DFT results

Crystal	Space group	Case	Functional	Remark	Result
reaction Al(CH3CH(CH2)CH3)2(hfac)* → Al(CH3CH(CH2)CH3)(hfac)* + CH3CH(CH2)CH3* on Al/Cu-terminated θ-CuAl2(101)	-	hfac: hexafluoroacetylacetonate	rev-vdW-DF2	this method missed its lab check; the surface itself rearranges; the barrier may be far too high, as the top wasn't joined to the reactant; no saddle, as the path falls straight to the products; further bonds break past the saddle	E_a along the proposed path (from the adsorbed reactant) 0.39 eV
vitreous Y2O3	-	reaction Y-O + NH3 → Y-NH2 + H-O of one molecule with one Y-O bond, at one 2.33 Å bond picked for a low product, with the attacked Y bonded to 7 O, and the leaving O to 4 Y at angles of 103°, 132° and 139° to the bond	transition-state theory on r2SCAN+rVV10	not checked against measurements; a learned potential made the glass; other bonds change too; no tunnelling or back reaction	pre-exponential factor including the ZPE term at 25 °C (log10 of the value in s⁻¹) 15.1; pre-exponential factor including the ZPE term at 400 °C (log10 of the value in s⁻¹) 14.0; pre-exponential factor including the ZPE term at 900 °C (log10 of the value in s⁻¹) 13.7
α-Al2O3	R-3c	C on O's site next to Zn on Al's site, charge +1	r²SCAN	-	net Bader charge of one aluminum atom located 3.2 Å from the centre of the defect 2.52 e; net Bader charge of one oxygen atom located 4.7 Å from the centre of the defect -1.68 e; net Bader charge of one oxygen atom located 4.8 Å from the centre of the defect -1.68 e; net Bader charge of one aluminum atom located 4.8 Å from the centre of the defect 2.51 e
monoclinic HfO2	P21/c	Ti on Hf's site next to interstitial H, net spin 1 μB at charge -2 and 2 μB at charge -3	r²SCAN	the pair isn't bound at some charges; one charge would lose its carrier to a band	generalised configuration coordinate offset ΔQ between the -2 and -3 charge states 1.52 amu^½ Å; largest atom displacement on changing charge state, -2/-3 0.14 Å
Ru substituted on the Sc site at the Al3Sc (L1₂) Σ3 (112)[1-10] symmetric tilt boundary	-	1.22 solute atoms per nm²	LAK + Landauer transport	the same calculation in r2SCAN missed its lab check on pure metals' clean boundaries; may not be converged	RA_doped − RA_clean 0.23 fΩ m²; resistance-area product 2.00 fΩ m²; mean electron reflection probability 52.9 %; area-normalized Landauer conductance 0.2643 ×10¹⁵ S/m²
tetragonal MoSi2	I4/mmm	Mo–Si vacancy pair	PBEsol + transition-state theory with r2SCAN vibrations	the same calculation in r2SCAN missed its lab check on diffusion in compounds; a lower path may exist; an unusually large prefactor, for which the harmonic approximation is untested	log10 of the defect diffusivity in the basal plane in cm²/s at 300 °C -32.9
bare Ru(0001)	-	C atom (bonded to H and 2 C, and to Ru of the surface; one of 3 alike) of intact adsorbed aniline, coverage 0.99 per nm²	RPBE ΔSCF on r2SCAN+rVV10 geometries	not checked against measurements	core-level C 1s binding-energy shift (relative to C bonded to H and 2 C in gaseous aniline, a mean over 3 such atoms, after adding the adsorbate-free surface's work function) -0.30 eV
SiHMe3 adsorbed on hydroxylated rutile SnO2(110), with 4.7 terminal OH and 4.7 bridging OH per nm²	-	coverage 0.78 per nm², intact	ωB97M-V//r2SCAN+rVV10	not checked against measurements; depends on the slab's thickness; at best metastable, as a reacted form is lower in r2SCAN+rVV10	electronic adsorption energy ΔE_ads, exothermic negative -0.45 eV
Cl-decorated O vacancy near the interface of amorphous HfO2 on amorphous SiO2	-	0.3 Å into the amorphous HfO2 from interface 1	r²SCAN	one site in one model; a lower structure may be missing; not checked against measurements	reaction energy of passivation with Cl2 as the atomic reservoir, E_F at midgap of amorphous HfO2 (negative if exothermic) -2.26 eV; energy of reaction for passivation from HCl with 1/2 H2 given off, Fermi energy at midgap of amorphous HfO2 (negative = exothermic) -1.30 eV
monoclinic ZrO2(-111), initially bare, with O replaced by 2 Cl at 3.0 per nm²	-	recoil ejection of Zr from the surface, kick along the outward normal to the Zr atom, which has 4 Zr-O and 2 Zr-Cl bonds to the surface and lies 2.35 Å below the highest atom, 1.33 nm² cell at 0 K, one trajectory after a recoil of 20.5 eV	r2SCAN molecular dynamics	may be off, as the trajectory didn't conserve energy well	ΔE_pot(t = 112.32 fs) 11.40 eV; ΔE_pot(t = 172.08 fs) 12.46 eV; ΔE_pot(t = 208.84 fs) 12.97 eV; ΔE_pot(t = 244.15 fs) 13.54 eV; ΔE_pot(t = 285.1 fs) 12.27 eV
amorphous Ga-Zn-O with Ga:Zn = 1:1	-	Zn atom (with a share of the trapped electrons; neighbours O at 1.95 and 2.10 Å; nearest metal Zn at 2.48 Å; 1.43 Å from the defect) at an O vacancy (charge 0; the missing O was bonded to 1 Ga and 3 Zn; nearest metals Zn at 1.4 Å, Zn at 1.8 Å, Zn at 2.1 Å, Ga at 2.2 Å and Ga at 3.5 Å)	r²SCAN	such values missed their lab check; a learned potential made the glass; the sign means little, as η is near 1	⁶⁷Zn quadrupole coupling C_Q (eQV_zz/h) 29.8 MHz; quadrupole asymmetry parameter η 0.98
H2 adsorbed on Co/Si-terminated CoSi(100) precovered with 13.7 Si per nm²	-	1.17 nm² cell	optB88-vdW//rev-vdW-DF2	the same calculation in rev-vdW-DF2 missed its lab check on clean surfaces	adsorbate binding energy (negative = attractive) -0.08 eV
Pt2Al3	P-3m1	free-standing 0.63 nm thick (01-12) film, 9 atomic layers, 300 K, current along [2-1-10]	PBEsol + non-self-consistent spin-orbit coupling on rescaled r2SCAN geometries	not checked against measurements	width-normalised ballistic conductance for a chemical potential shift of -0.2 eV 4.20 G₀/nm; width-normalised ballistic conductance for a chemical potential shift of -0.1 eV 4.34 G₀/nm; width-normalised ballistic conductance for a chemical potential shift of +0.1 eV 3.73 G₀/nm; width-normalised ballistic conductance for a chemical potential shift of +0.2 eV 3.22 G₀/nm
N-decorated O vacancy near the interface of amorphous HfO2 on amorphous InGa3Zn2O8	-	0.2 Å into the amorphous HfO2 from interface 1	HSE	one site in one model; includes a wider rearrangement of the stack; a lower structure may be missing; not checked against measurements	detachment energy of nitrogen as a free atom when the Fermi level lies at the valence band edge of amorphous InGa3Zn2O8 10.13 eV; energy released on binding a free N atom, with the Fermi level at mid-gap of amorphous InGa3Zn2O8 5.84 eV
SiH3(NMe2) adsorbed on fluorinated MgO(111), with 13.1 bridging F per nm²	-	coverage 1.09 per nm², intact	r2SCAN+rVV10	-	substrate deformation energy E_def,sub 0.01 eV; molecular deformation energy on adsorption 0.01 eV; interaction energy of the deformed adsorbate and surface -0.41 eV; change in nonlocal dispersion energy on adsorption -0.27 eV
interstitial O in amorphous In-Ga-Zn oxide (In:Ga:Zn = 10:1:1)	-	mean over sites	HSE06 + transition-state theory with r2SCAN prefactors	a learned potential made the glass; not checked against measurements; it may sooner change its charge at most sites; a lower hop is often missed	log10 Γ for the lowest-barrier hop of the extra oxide ion, Γ in s⁻¹, q = -2, 100 °C 0.5; log10 Γ for the lowest-barrier hop of the extra oxide ion, Γ in s⁻¹, q = -2, 250 °C 4.1; log10 Γ for the lowest-barrier hop of the extra oxide ion, Γ in s⁻¹, q = -2, 400 °C 6.1
α-cristobalite SiO2(101) with 4.9 single silanols per nm²	-	reaction O-W(NtBu)2(NMe2)* + OH → O-W(NtBu)2(OH)* + NMe2 (ligand's substitution by a radical; following O-H* + W(NtBu)2(NMe2)2 → O-W(NtBu)2(NMe2)* + HNMe2; the grafted W is bonded to one O of the surface), 1.63 nm² cell	RPBE//r2SCAN+rVV10	not checked against measurements; depends on whether the radical takes a hydrogen bond	transition state energy with respect to the isolated reactants -0.92 eV; E_a,rev (from adsorbed products) 0.63 eV
vitreous Ta2O5	-	reaction Ta-O + HCl → Ta-Cl + H-O of one molecule with one Ta-O bond, at one 2.01 Å bond picked for a low transition state, with the attacked Ta bonded to 5 O, and the leaving O to 3 Ta at angles of 100° and 141° to the bond	r2SCAN+rVV10	a learned potential made the glass	ZPE(pre-reaction complex) − ZPE(free molecule) − ZPE(empty glass) 0.07 eV
a-In–Ga–Zn–O with cation ratio In:Ga:Zn = 1:1:2	-	In atom (neighbours O at 2.09, 2.11, 2.16, 2.20 and 2.21 Å; nearest metal In at 3.03 Å; 6.34 Å from the defect) at an O vacancy with one H 3.1 Å away (charge 0; as H on metal; the missing O was bonded to 2 Ga and 1 Zn; the metals nearest to the vacant site are In at 1.9 Å, Zn at 2.2 Å, Ga at 2.7 Å, In at 3.0 Å and Ga at 3.1 Å)	r²SCAN	not checked against measurements; a learned potential made the glass; it may ionize in a larger cell; this method's Ga and In couplings were 30 to 70% too small in two measured radicals; the isotropic part lacks core polarization; this form is never the stable one in HSE06	isotropic hyperfine interaction with the indium-115 nucleus 67.3 MHz; ¹¹⁵In A-tensor principal value (smallest by absolute value) 66.8 MHz; principal ¹¹⁵In hyperfine coupling constant of intermediate magnitude 66.8 MHz; principal value of A(¹¹⁵In) with the largest magnitude 68.2 MHz
amorphous In-Ga-O with In:Ga = 3:1	-	O atom (bonded to 4 In; 2.64 Å from the defect) at an O vacancy holding one H (charge +1; as H on metal; the missing O was bonded to 4 In; nearest metals In at 2.0 Å, In at 2.2 Å, In at 2.4 Å, In at 2.6 Å and In at 3.3 Å)	r²SCAN	such values missed their lab check; a learned potential made the glass	NQCC C_Q for ¹⁷O 1.30 MHz; quadrupole asymmetry parameter η 0.84
added fluorine atom in amorphous Ru37Ta37N26	-	in one cell, at the most stable site, with nearby atoms Ta 2.11, Ta 2.20, Ta 2.23, N 2.31, Ta 2.69 Å away	r²SCAN	a learned potential made the glass	Bader atomic charge q(F) -0.80 e; F partial volume (approx.) 8.2 Å3; max. displacement u_max of the host atoms (reached by Ta) 0.62 Å
pristine Ni(111)	-	ordered monolayer of the phosphonic acid C11H25O3P (R-PO(OH)2 → RPO3H* + ½ H2, R = undecyl), 3.21 molecules per nm², 1 per cell	BEEF-vdW on rev-vdW-DF2 geometries	not checked against measurements; uncertain by about 0.2 μB	spin moment change Δm_s of the FM slab on coating 0.2 μB per molecule
an extra Ga atom in amorphous TiO2	-	charge +3, mean over cells	r2SCAN+rVV10 on r2SCAN geometries	not checked against measurements; a learned potential made the glass; a lower path may be missing	barrier to diffuse 10 Å from its lowest-energy site 2.12 eV
rupture of the Si–H bond in SiH2(OH)-H on reaction with F⁻ in aqueous medium	-	3 further explicit waters, etchant at 1 mol/L, associative path	PBE0-D3(BJ)/SMD//B3LYP-D4	this method missed its lab check; the change with temperature is unreliable	log10 of the reaction rate per bond in 1/s from the Eyring equation at 80 °C with 1 M etchant -1.3
one N atom on free-standing monolayer h-BN with a six-atom hole (one ring)	-	where it lands	r2SCAN+rVV10	-	calculated Γ–Γ electronic gap with 66 membrane atoms per supercell 1.35 eV
the reaction CoH(PF3)4* → CoH(PF3)3* + PF3* on Si-terminated CoSi2(111) precovered with 2.7 N(CH3)2 per nm²	-	1.49 nm² cell	harmonic transition-state theory on optB88-vdW//rev-vdW-DF2	the same calculation in rev-vdW-DF2 missed its lab check on clean surfaces' barriers; may be too fast, as any rise to the separated fragments isn't counted	log10 k_fwd (s⁻¹) at 200 °C 1.2; log10 k_fwd (s⁻¹) at 300 °C 3.3; log10 k_fwd (s⁻¹) at 400 °C 4.8; log10 of the reactive sticking probability at 300 °C, assuming no blocking by the layer -4.6
Hf-doped Sr4Ti3O10 (Ruddlesden-Popper phase, 2 Ti replaced per 2 formula units)	-	lowest arrangement found, stress-free, space group P21/c, the ideal Ruddlesden-Popper cell's axes a ≤ b, single domain at 0 K and fixed strain	r2SCAN+rVV10 with PBEsol's Born charges and ε∞	this method missed its lab check; the Ruddlesden-Popper cell can't hold tilts that may lower it; a very soft mode makes the permittivity uncertain along one axis; functionals disagree over twofold along one direction; its symmetry isn't settled	minimum principal static relative permittivity 26.1; middle eigenvalue of the static dielectric tensor 570; static relative permittivity ε_r (maximum principal value) 600
cubic HfN	Fm-3m	suspended 0.44 nm diameter [100]-oriented nanowire, 6 atoms per repeat, as Hf3N3	RPBE on rescaled r2SCAN geometries	run without spin, though it may be magnetic	density of states at the Fermi level 0.773 states/(eV atom)
amorphous In-Zn-O with In:Zn = 1:3	-	Zn atom (bonded to 4 O; to 5 O without the defect; 2.53 Å from the defect) at an O vacancy (charge 0; the missing O was bonded to 2 In and 2 Zn; nearest metals In at 1.5 Å, In at 2.0 Å, Zn at 2.5 Å, Zn at 2.9 Å and Zn at 3.0 Å)	HSE06 on r2SCAN geometries	such values missed their lab check; a learned potential made the glass; includes a lasting rearrangement of the glass	⁶⁷Zn quadrupole coupling C_Q (eQV_zz/h) -16.3 MHz
hexagonal La2O3	-	N_O-Al_La, charge +2, at a 4-fold site of O, C1 symmetry, local vibrational mode: the 2nd highest of 5	RPBE at r2SCAN's lattice	its lab check passed, but had no case like this	mode frequency (harmonic) 699 cm^-1
diamond-cubic Ge	Fd-3m	C on Ge's site next to S on Ge's site, in its lowest form at each charge	HSE	-	relaxation volume ΔV_rel of the +1 charge state, Fermi energy at the valence band edge -17.0 Å3; relaxation volume at charge +1, Fermi level at the bottom of the conduction band -8.9 Å3; change in formation energy per unit tensile biaxial strain in the (001) plane for charge state +1 with the Fermi level at the valence band maximum 100 meV/%; rate of change of the formation energy with uniaxial-stress tensile strain along [110], q = +1, Fermi energy at the valence band edge, lowest value over orientations -16 meV/%; maximum strain derivative of the defect formation energy over orientations, uniaxial tension along [110], charge state +1, Fermi level at the VBM 114 meV/%
cubic RuSi	Pm-3m	Ar_i diffusion, at rest Ar takes a site of Si and pushes that atom out	r2SCAN+rVV10 + harmonic transition-state theory on rescaled r2SCAN geometries and vibrations	not checked against measurements; the small cell strains the interstitial, raising its energy; the small cell strains the saddle, raising its energy; most of the impurity would be trapped at vacancies, so a measured diffusivity would be lower	log10 diffusivity (m²/s, T = 100 °C) -29.1; log10 diffusivity (m²/s, T = 400 °C) -19.6; log10 diffusivity (m²/s, T = 800 °C) -15.2; activation energy for diffusion from the Arrhenius slope at 400 °C 1.58 eV; log10 of the diffusion pre-exponential factor D_0 (m²/s) at 400 °C -7.8